When the (11-20) facet of BaCaPt2Ga2 (P-3m1, #164) (t_film = 4.4 Å) is calculated with DFT-r2SCAN, the work function is 3.07 eV. When RhAuSn2 (P-3m1, #164) is calculated with DFT-PBEsol, the volume is 20.3 Å^3/atom. We ran DFT-HSE06 on Re substituting for Ge (Re_Ge) in LiNbO3-type ZnGeO3 (R3c, #161) (1/8 substitution) (remark: doubtful) and found that its theoretical largest energy gap near the Fermi level is 1.970 eV. When Gd substituting for Nb (Gd_Nb) in ferroelectric LiNbO3 (1/8 substitution) is calculated with DFT-r2SCAN, the M_tot per cell is 5 Bohr magnetons and the largest atomic spin magnetic moment is 6.691 Bohr magnetons. When the (001) facet of CaMg4Pd2 (P42/mnm, #136) (t_film = 4.4 Å) is calculated with DFT-HSE06, the work function is 3.33 eV. We ran DFT-HSE06 on Bi substituting for As (Bi_As) in CuGa3As2Se2 (P-4m2, #115) (1/8 substitution) and found that its substitution energy E_sub is 1.39 eV. When Ag2CuAl2 (R3m, #160) is calculated with DFT-r2SCAN, the volume is 15.5 Å^3/atom. We ran DFT-r2SCAN on La5Lu3Si8O28 (P1) and found that its mean La–neighbor distance (7 nearest neighbors) is 2.477 Å. We ran DFT-PBEsol on neutral Pd on the Zr site (Pd_Zr) in ZrIr2Pd (P4/mmm, #123) (relative to the pure elements, supercell of 32 atoms) and found that its ΔE_f is 4.26 eV. When Sb substituting for Nb (Sb_Nb) in a sheet of NbSn3S8 (1/4 substitution) is calculated with PET-OMAD-S (machine-learned potential), the substitution energy E_sub is 1.85 eV. When Sc substituting for Ta (Sc_Ta) in Ta2AlC MAX phase (P63/mmc, #194) (1/16 substitution) is calculated with DFT-r2SCAN, the mean density of states in a window of roughly ±0.4 eV centred on E_F is 0.280 states/eV per atom. When AgCuF6 (R-3, #148) is calculated with DFT-PBEsol, the minimum optical phonon frequency ω_min at the Γ point (imaginary modes negative) is 86.34 cm⁻¹. We ran DFT-HSE06 on Sr4Te3Se5 (P1, #1) and found that its theoretical energy band gap is 1.05 eV. We ran DFT (LDA) on infinite-layer SrCuO2 (P4/mmm) and found that its mean density of states in a window of roughly ±0.4 eV centred on E_F is 0.242 states/eV per atom. When a 2D form of BSe (R3m, #160) (1 ML) is calculated with rVV10, the E_vac − E_CBM is 3.14 eV. We ran DFT-r2SCAN on neutral Ru on the W site (Ru_W) in Ta3NbW2Ru2 (Pmm2, #25) (relative to the pure elements, supercell of 32 atoms) and found that its ΔE_f is -0.42 eV.